Calculated properties

At the DFT (r2SCAN) level, SrCa4Bi2O2 in Pmm2, orthorhombic shows an average bond length from Ca to its 2 closest atoms of 2.404 angstrom.